First-principles data

* single Al adatom on Si(100)-(2×1):Cl (1 Cl per Si dimer atom): r2SCAN+rVV10 (remark: this method missed its lab check on metal adatoms; a lower site may have been missed; probably depends on the cell's size; one such structure, met by chance) Ead from the free atom, after surface incorporation or rearrangement -2.498 eV
* Hf_1 on monolayer WS2: r2SCAN+rVV10 (remark: this method missed its lab check on metal adatoms; functionals disagree on its spin; one such structure, met by chance) Ead from the free atom, after surface incorporation or rearrangement -4.228 eV
* single palladium adatom on a bare InP(110) surface: r2SCAN+rVV10 (remark: this method missed its lab check on metal adatoms; one such structure, met by chance) Ead from the free atom, after surface incorporation or rearrangement -3.889 eV
* a single W adatom on Cu(111) with Pt in a quarter of its top layer: r2SCAN+rVV10 (remark: this method missed its lab check on metal adatoms; the added element's arrangement is assumed; one such structure, met by chance) Ead from the free atom, after surface incorporation or rearrangement -5.215 eV